parallel bilayer of H-WTe2 on SnS2 sliding from AbC AbA to AbC BcB stacking, site letters run upward, cations lowercase and anions uppercase, layers constrained to equal in-plane lattice constants by optB86b-vdW (remark: not checked against measurements) => unit-cell parameter 3.591 Å
5-layer stack of InSe in AbbA BccB AbbA CaaC AbbA stacking, site letters run upward through the stack, cations lowercase and anions uppercase by optB86b-vdW (remark: not checked against measurements) => unit-cell parameter frozen at the single-layer value 4.022 Å, Δφ (electrostatic potential in vacuum, above minus below) -2.0 mV, out-of-plane polarization P_2D (positive upward) -0.018 pC/m
a bilayer of HfSSe (S-Hf-Se from the bottom) on HfSe2 sliding from AbC AbC to AbC BcA stacking, sites lettered from the bottom, anions in capitals, strained to a common lattice by r2SCAN+rVV10 (remark: not checked against measurements) => unit-cell parameter 3.716 Å, in-plane strain ε$_{xx}$ = ε$_{yy}$ of the HfSe$_2$ layer -0.85 %, in-plane strain of the HfSSe layer (S-Hf-Se from the bottom), biaxial 0.81 %, magnitude of the electrostatic potential step across a lone HfSSe layer on this lattice 0.069 V, change in the electrostatic potential offset (upper vacuum plateau minus lower) -48.9 mV, 2D ferroelectric polarization (half the magnitude of the out-of-plane dipole change per area on switching) 0.217 pC/m
WSe$_2$ (6 layers, AbA CaC AbA CaC AbA BcB), site letters run upward through the stack, cations lowercase and anions uppercase by optB86b-vdW (remark: not checked against measurements) => unit-cell parameter frozen at the single-layer value 3.297 Å, Δφ (electrostatic potential in vacuum, above minus below) -51.1 mV, out-of-plane polarization P_2D (positive upward) -0.452 pC/m
bilayer of GaSe-type In2SeTe (Se-In-In-Te from the bottom) sliding from AbbA BccB to AbbA CaaC stacking, site letters run upward through the stack, cations lowercase and anions uppercase by DFT (LDA) (remark: not checked against measurements) => unit-cell parameter frozen at the single-layer value 4.097 Å, change in the electrostatic potential offset (upper vacuum plateau minus lower) 45.2 mV, 2D ferroelectric polarization (half the magnitude of the out-of-plane dipole change per area on switching) 0.200 pC/m, sliding barrier (out of AbbA BccB stacking) 28.12 meV per unit cell, sliding barrier per area (out of AbbA BccB stacking) 1.935 meV/Å², sliding barrier (out of AbbA CaaC stacking) 21.53 meV per unit cell
4L GaSe (AbbA/CaaC/AccA/CaaC), site letters run upward through the stack, cations lowercase and anions uppercase by DFT (LDA) (remark: not checked against measurements) => unit-cell parameter frozen at the single-layer value 3.706 Å, Δφ (electrostatic potential in vacuum, above minus below) 30.1 mV, out-of-plane polarization P_2D (positive upward) 0.267 pC/m
a bilayer of SnSSe (Se-Sn-S from the bottom) on SnS2 sliding from AbC AbC to AbC BcA stacking, sites lettered from the bottom, anions in capitals, strained to a common lattice by optB86b-vdW (remark: not checked against measurements) => unit-cell parameter 3.709 Å, change in the electrostatic potential offset (upper vacuum plateau minus lower) -76.0 mV, 2D ferroelectric polarization (half the magnitude of the out-of-plane dipole change per area on switching) 0.336 pC/m
bilayer of α-In2Se3-type Al2Se3 (fourfold side up) on α-In2Se3-type Al2Se3 (fourfold side down) sliding from AbBcA BcAaB to AbBcA CaBbC stacking, site letters run upward through the stack, cations lowercase and anions uppercase by DFT (LDA) (remark: not checked against measurements) => unit-cell parameter frozen at the single-layer value 3.711 Å, peak interlayer shear stress (out of AbBcA BcAaB stacking) 340 MPa
monolayer of In$_2$Se$_2$Te adopting the α-In$_2$Se$_3$ structure, layer sequence Se–In–Te–In–Se from top to bottom, polar starting point (bottom metal in tetrahedra, top metal in octahedra), relaxed by r2SCAN+rVV10 (remark: another form is lower than the polar one) => unit-cell parameter 4.107 Å
6-layer stack of BN in Ab Bc Ab Bc Ca Ab stacking, site letters run upward through the stack, cations lowercase and anions uppercase by r2SCAN+rVV10 => unit-cell parameter frozen at the single-layer value 2.498 Å, Δφ (electrostatic potential in vacuum, above minus below) 364.8 mV, out-of-plane polarization P_2D (positive upward) 3.23 pC/m
HfSSe (Se-Hf-S from the bottom) on HfS$_2$ bilayer sliding from AbC AbC to AbC BcA stacking, site letters run upward, cations lowercase and anions uppercase, layers constrained to equal in-plane lattice constants by optB86b-vdW (remark: not checked against measurements) => unit-cell parameter 3.640 Å, change in the electrostatic potential offset (upper vacuum plateau minus lower) 32.0 mV, 2D ferroelectric polarization (half the magnitude of the out-of-plane dipole change per area on switching) 0.142 pC/m
AgSbP$_2$Se$_6$ monolayer, CuInP$_2$S$_6$ structure type, P down, relaxed from a polar starting geometry by DFT-r2SCAN (remark: not checked against measurements; it has no polar well) => unit-cell parameter 6.658 Å, thickness t between the top and bottom planes of atoms 3.55 Å, ΔV (vacuum above minus vacuum below) 0.001 V
monolayer AlGaSe$_2$Te in the α-In$_2$Se$_3$ structure (bottom to top: Se-Al-Te-Ga-Se), polar starting point (bottom metal in tetrahedra, top metal in octahedra), relaxed by DFT (LDA) (remark: not checked against measurements; the polar form is unstable; another form is lower than the polar one) => unit-cell parameter 3.785 Å
bilayer of WSiGeN4 (N-Si-N-W-N-Ge-N from the bottom) sliding from AbBcBbA BaAcAaB to AbBcBbA CbBaBbC stacking, site letters run upward through the stack, cations lowercase and anions uppercase by DFT (LDA) (remark: not checked against measurements) => unit-cell parameter frozen at the single-layer value 2.932 Å, change in the electrostatic potential offset (upper vacuum plateau minus lower) 114.9 mV, 2D ferroelectric polarization (half the magnitude of the out-of-plane dipole change per area on switching) 0.509 pC/m, sliding barrier (out of AbBcBbA BaAcAaB stacking) 45.36 meV per unit cell, sliding barrier per area (out of AbBcBbA BaAcAaB stacking) 6.091 meV/Å², sliding barrier (out of AbBcBbA CbBaBbC stacking) 0.32 meV per unit cell
HfSSe(Se-Hf-S)/ZrS$_2$ on sliding AbC AcB → AbC BaC, HfSSe on top and its atoms listed from the bottom, site letters run upward, cations lowercase and anions uppercase, layers constrained to equal in-plane lattice constants by rev-vdW-DF2 (remark: not checked against measurements) => unit-cell parameter 3.667 Å, change in the electrostatic potential offset (upper vacuum plateau minus lower) -133.2 mV, 2D ferroelectric polarization (half the magnitude of the out-of-plane dipole change per area on switching) 0.590 pC/m